compound; system; theory; remark; ⁷¹Ga quadrupole coupling constant (C_Q) [MHz]; asymmetry parameter of the nuclear quadrupole interaction
InGaZnO4 quenched into the amorphous state at 3 K ps⁻¹; "Ga atom (bonded to 4 O; 3.60 Å from the defect) at an O vacancy holding one H (charge +1; as H on metal; the missing O was bonded to 3 In; nearest metals In at 2.1 Å, In at 2.1 Å, In at 2.2 Å, Zn at 2.9 Å and Ga at 3.4 Å)"; r2SCAN meta-GGA; "such values missed their lab check; a learned potential made the glass"; 11.7; 0.66